First-principles data

1. HfTiSi$_2$O$_8$ (space group Pmmm): GLLB-SC (remark: doubtful) average electron effective mass 1.07 mₑ
2. cubic cesium lead bromide (space group Pm$\bar{3}$m), at 2 GPa: PET-MAD-S 1.6+D3(BJ) (machine-learned potential) aggregate compressional wave velocity V$_P$ 2.909 km/s, S-wave velocity of the polycrystalline material 1.407 km/s, Debye temperature from elastic constants 140.0 K
3. scandium aluminate (space group R32), -0.75% biaxial strain in the (10-10) plane: DFT-PBE strain energy per atom 1.371 meV per atom, mean in-plane stress σ$_∥$ (positive = tensile) -2.681 GPa
4. Sr$_2$HfTiO$_6$ (space group Amm2), +3% biaxial strain in the (100) plane: MACE-MPA-0 (machine-learned potential) V/N 14.0 Å³ per atom
5. RbAgGeF6 (space group P3m1), +0.8% uniaxial strain along [0001]: DFT (LDA) (remark: doubtful: it relaxed to a cell whose proportions differ from the given one's by over 8%) V/N 13.1 Å³ per atom
6. In$_2$GaSe$_4$, two-dimensional structure, +3% biaxial strain in its plane: RPBE average DOS within approximately ±0.2 eV of the Fermi level 0.413 states/eV per atom
7. Sc$_2$GaAlO$_6$ (space group Cm): WC (remark: doubtful: it includes the strain energy of another functional's geometry) ΔH$_f$ -2.93 eV per atom
8. In5GaAs6 (space group Cm): MACE-MPA-0 (machine-learned potential) (remark: without LO-TO splitting) highest Γ-point phonon frequency 224 cm^-1
9. ThTe$_2$I$_2$, two-dimensional structure: DFT-HSE06 calculated energy gap 2.24 eV
10. tetragonal PdCs2I6 (space group I4/mmm), +1% (001) biaxial strain: MACE-MPA-0 (machine-learned potential) V/N 45.9 Å³ per atom
11. WSnS$_4$, two-dimensional structure: DFT-PBE average nearest-neighbor distance 2.454 Å, thickness d from the bottommost to the topmost atom 3.140 Å, a 3.364 Å, unit-cell edge length b 6.401 Å, average of the 6 shortest interatomic distances from the Sn site 2.710 Å
12. Ta$_3$Nb$_3$Si$_4$ (space group Amm2): MACE-MPA-0 (machine-learned potential) (remark: without LO-TO splitting) highest Γ-point phonon frequency 416 cm^-1